DFT results

La3Sn2Y [Ibam]; r²SCAN; N(EF): 0.69 per eV per atom
Sn3Ti2Zr3 [P63/mcm]; r²SCAN; N(EF): 0.54 per eV per atom
C2Ce2Cl [C2/c]; r²SCAN; N(EF): 0.49 per eV per atom
C3NTi4 [Pm-3m]; r²SCAN; N(EF): 0.21 per eV per atom
V2Fe3Co4 [C2/m]; r²SCAN; N(EF): 0.76 per eV per atom
CuLaSi2 [Cmcm]; r²SCAN; N(EF): 0.25 per eV per atom
Sr2Rh3As2 [C2/m]; r²SCAN; N(EF): 0.47 per eV per atom
Cr3V4W [Pmmm]; r²SCAN; N(EF): 0.89 per eV per atom